Computed values

According to r2SCAN meta-GGA, the In₄RhSc₅(110) surface (P4/mmm) (8.9 Å film) has a largest single-site spin moment (m_max) of 0.382 μB.
At the DFT (PBEsol) level, MnBiSe2Br (Pnma) (remark: not the ground state) shows a largest single-site spin moment (m_max) of 4.353 μB.
According to DFT-LDA, a two-dimensional structure of VTeI (P2₁/m) (2 layers) has a largest single-site spin moment (m_max) of 1.871 μB.
According to HSE06 hybrid DFT, a neutral oxygen monovacancy (v_O) (site 1 of 3) in V₂BeO₆ (C2) (36-atom cell) (remark: doubtful: differences from other cells or methods may come from unequal k-meshes, smearings or other settings) has a largest single-site spin moment (m_max) of 0.774 μB.
At the r2SCAN meta-GGA level, a neutral chromium self-interstitial (Crᵢ) in Cr₂ScRbO₈ (C2/m) (36-atom cell) (remark: doubtful) shows a largest single-site spin moment (m_max) of 2.630 μB.
According to DFT-LDA, H₂FePO₅ (C2/c) (remark: not the ground state) has a largest single-site spin moment (m_max) of 4.213 μB.
At the r2SCAN meta-GGA level, VHfO₄ (P2/c) shows a largest single-site spin moment (m_max) of 0.833 μB.
At the HSE12s level, the MnFrBr₃(101̄0) surface (P6₃/mmc) (19.8 Å film) (remark: not the ground state) shows a largest single-site spin moment (m_max) of 4.709 μB.